Computed values

We ran r2SCAN+rVV10 on ilmenite-structured NdScO<sub>3</sub> (space group R-3, zero stress) (remark: not checked against measurements; the ilmenite-type cell's phonons weren't tested) and found that its mean distance between neodymium and its coordinating neighbours is 2.371 angstrom, its Nd-site ECoN is 5.7, its mean distance between scandium and its coordinating neighbours is 2.129 angstrom and its Sc-site ECoN is 5.9.